Simulation summary

According to optB88-vdW, Rh3Cu(1 0 0) (space group I4/mmm) (5.6 Å thick film) (remark: doubtful) has a DOS near E_F (about ±0.2 eV) of 1.700 states/eV per atom. At the HSE06 level, NbMnIrAl(1 1 0) (space group F-43m) (6.4 Å thick film) shows a DOS near E_F (about ±0.2 eV) of 0.077 states/eV per atom, a spin polarization near the Fermi level of 67.93 % and a maximum site-projected spin moment of 4.183 μ_B. At the PBEsol level, TiPdZnAl(1 1 0) (space group F-43m) (10.9 Å thick film) shows a DOS near E_F (about ±0.2 eV) of 0.397 states/eV per atom. According to HSE06, Nb3Ni2(1 1 0) (space group I4/mmm) (6.8 Å thick film) has a DOS near E_F (about ±0.2 eV) of 0.839 states/eV per atom. According to r2SCAN+SOC, BaRh2In(10-10) (space group R-3m) (6.7 Å thick film) has a DOS near E_F (about ±0.2 eV) of 0.790 states/eV per atom. According to optB88-vdW, ZnMoN2 (space group P63mc) has a DOS near E_F (about ±0.2 eV) of 0.029 states/eV per atom. According to r2SCAN, a film, in (111) orientation, of Ti3Ga (ca. 9 Å thick, outermost gallium exchanged for zinc) has a DOS near E_F (about ±0.2 eV) of 0.936 states/eV per atom, a spin polarization near the Fermi level of 13.07 % and a maximum site-projected spin moment of 0.553 μ_B. According to HSEsol, CoPt2Ni(1 1 0) (space group Pmm2) (8.6 Å thick film) (remark: doubtful: the cells may be in different spin or electronic states, so their differences needn't come from the stated change) has a DOS near E_F (about ±0.2 eV) of 0.319 states/eV per atom, a spin polarization near the Fermi level of -22.73 % and a maximum site-projected spin moment of 2.424 μ_B.